Computed values

| Formula | Functional | Gibbs free energy of grain boundary segregation [eV] | Grain boundary segregation energy for the lowest-energy site [eV] | Change in crystal volume due to one solute atom [Å3] |
|---|---|---|---|---|
| arsenic in silver at 400 K | r²SCAN | -0.259 | -0.535 | 1.895 |